formula	case	functional	shortest bond from adsorbate N to surface Ir [Å]
EtNH2 adsorbed on Ir(111), with a quarter layer of O in fcc hollows (2×2)	coverage 0.98 per nm², intact	rev-vdW-DF2	2.16